First-principles data

We ran non-spin-polarized r2SCAN+rVV10//rev-vdW-DF2 in VASP on the reaction CH3CH(CH3)CH3* → CH3CH(CH2)CH3* + H* on θ-CuAl2(101) (remark: the same calculation in rev-vdW-DF2 missed its lab check; these minima needn't be the lowest) and found that its forward barrier height from the neighboring reactant-side minimum to the saddle point is 1.383 eV and its reverse activation barrier from the local minimum immediately after the transition state is 1.119 eV.
When the reaction SiBr3Cl* → SiBr2Cl* + Br* on hexagonal MoSi2(10-11) is calculated with non-spin-polarized r2SCAN+rVV10//rev-vdW-DF2 in VASP (remark: the same calculation in rev-vdW-DF2 missed its lab check; these minima needn't be the lowest), the forward barrier height from the neighboring reactant-side minimum to the saddle point is 0.637 eV and the reverse activation barrier from the local minimum immediately after the transition state is 1.708 eV.
We ran non-spin-polarized r2SCAN+rVV10//rev-vdW-DF2 in VASP on the reaction Co(acac)* → Co* + acac* on CoSi2(110) (acac: acetylacetonate) (remark: the same calculation in rev-vdW-DF2 missed its lab check; these minima needn't be the lowest) and found that its forward barrier height from the neighboring reactant-side minimum to the saddle point is 0.312 eV and its reverse activation barrier from the local minimum immediately after the transition state is 0.051 eV.
We ran non-spin-polarized r2SCAN+rVV10//rev-vdW-DF2 in VASP on the reaction Ni(acac)* → Ni* + acac* on Ni2Al3(10-11) (acac: acetylacetonate) (remark: the same calculation in rev-vdW-DF2 missed its lab check; these minima needn't be the lowest) and found that its forward barrier height from the neighboring reactant-side minimum to the saddle point is 0.341 eV and its reverse activation barrier from the local minimum immediately after the transition state is 0.044 eV.
We ran non-spin-polarized r2SCAN+rVV10//rev-vdW-DF2 in VASP on cleavage of adsorbed SiF4 into adsorbed SiF3 and F on NiSi(010) (remark: the same calculation in rev-vdW-DF2 missed its lab check; these minima needn't be the lowest) and found that its forward barrier height from the neighboring reactant-side minimum to the saddle point is 0.689 eV and its reverse activation barrier from the local minimum immediately after the transition state is 1.639 eV.